DFT results

crystal & symmetry & system & functional & remark & result \\
\hline
AgCuC$_4$N$_6$ & Amm2, no. 38 & - & PBEsol & - & volume 14.1 Å³ per atom \\
hexalithium uranate & R-3m, no. 166 & +2% biaxial strain in the (0001) plane & PBEsol & without LO-TO splitting & highest zone-center phonon 695 cm⁻¹ \\
thulium oxyselenide & P-3m1, no. 164 & - & PBEsol+SOC & - & density of states within about 0.2 eV of the Fermi level 2.873 states/eV per atom; largest spin moment on one atom 1.535 μB; largest orbital moment on one atom, in size 2.560 μB \\
ScPtCuTl & F-43m & - & r²SCAN & - & density of states within about 0.2 eV of the Fermi level 0.480 states/eV per atom; mean Fermi velocity 6.102 10⁵ m/s \\